Simulation summary

Within r2SCAN ΔSCF on r2SCAN+rVV10 geometries, a C atom (bonded to 3 H and Si; one of 3 alike) of intact adsorbed SiMe3F on OH-terminated amorphous HfO₂ (6.7 OH nm⁻²) (areal coverage of 0.84 per square nanometer) (remark: not checked against measurements; one small patch, and a learned potential made the glass) is found to have a core-level C 1s binding-energy shift (relative to C bonded to 3 H and Si in gaseous SiMe3F) of -0.83 eV, an initial-state part of the C 1s shift (relative to C bonded to 3 H and Si in gaseous SiMe3F) of 0.29 eV and a final-state (screening) part of the C 1s shift (relative to C bonded to 3 H and Si in gaseous SiMe3F) of -1.12 eV.
A C atom (in a molecule with no bond to the surface; bonded to H and 2 C; one of 4 alike) of intact adsorbed benzotriazole on α-cristobalite SiO2(101) with 4.9 single silanols per nm² (coverage 0.61 per nm²) was studied in r2SCAN ΔSCF on r2SCAN+rVV10 geometries (remark: not checked against measurements), where its core-level C 1s binding-energy shift (relative to C bonded to H and 2 C in gaseous benzotriazole, a mean over 4 such atoms) equals -0.03 eV, its initial-state part of the C 1s shift (relative to C bonded to H and 2 C in gaseous benzotriazole, a mean over 4 such atoms) equals 0.55 eV and its final-state (screening) part of the C 1s shift (relative to C bonded to H and 2 C in gaseous benzotriazole, a mean over 4 such atoms) equals -0.58 eV.